DFT results

amorphous InGaZnO₄ quenched at 270 K/ps, O atom (bonded to 2 In, 1 Ga and 1 Zn at 1.90 to 2.35 Å), defect-free, melt-quenched sample 5 by HSE06 on r2SCAN geometries (remark: such values missed their lab check; a learned potential made the glass) => quadrupole coupling C_Q of ¹⁷O 2.08 MHz